Simulation summary

* CrFePtNi (space group Pmm2), +1.5% biaxial strain in the (100) plane, other dimensions held: GGA-PBEsol mean density of states in a window of roughly ±0.4 eV centred on E_F 0.979 states/eV per atom, maximum local spin moment 2.555 μB, ΔE vs. the undeformed cell 8.657 meV/atom, average in-plane stress (tensile positive) 7.385 GPa
* GeSiO4 (space group Cmmm), -2% biaxial strain in the (100) plane: GGA-PBEsol lattice parameter along the a axis 6.108 Å, unit-cell edge length b 6.007 Å, c-axis lattice parameter 2.729 Å, density ρ 5.463 g cm⁻³, mean nearest-neighbour distance 1.794 Å, minimum distance from Si to its nearest neighbors 1.767 Å
* La2FeAlO6 (space group #123): GGA-PBE (remark: doubtful) total magnetic moment per atom 0.25 μ_B/atom
* C, sheet, +0.8% biaxial strain in its plane: SCAN (remark: doubtful) work function φ 4.31 eV
* Ga2AlSb3 (space group #156): GW (G₀W₀@PBEsol) theoretical E_g^dir 0.798 eV
* ordered Sc2Hf0.5Zr0.5O5 (space group #38), -1.5% isotropic strain within the (001) plane: GGA-PBEsol theoretical band gap 4.56 eV
* thortveitite-type Y2Si2O7: GGA-PBEsol average nearest-neighbor distance at the 5-coordinate Y site 2.250 Å
* Th2Cu (space group #140): DFT-LDA mean density of states in a window of roughly ±0.2 eV centred on E_F 1.170 states/eV per atom
* LaPO4 (space group #63): SevenNet-0 (machine-learned potential) lowest ω_opt(Γ) (< 0 if imaginary) -599.3 cm⁻¹
* Sr2HfMnO6 (space group #123), uniaxial [001] strain of -3%: PBE+U (remark: not the ground state) maximum local spin moment 3.350 μB
* ordered In0.25Ga0.625Al0.125N (space group #156): GGA-PBE lattice parameter along the a axis 3.291 Å, c-axis lattice parameter 21.58 Å, density ρ 5.884 g cm⁻³, mean nearest-neighbour distance 1.976 Å, minimum distance from Al to its nearest neighbors 1.880 Å, d_max from Al to its first coordination shell 1.980 Å
* ordered InTe0.25Se0.25S0.5 (space group #156): HSE06@PBE theoretical band gap 0.72 eV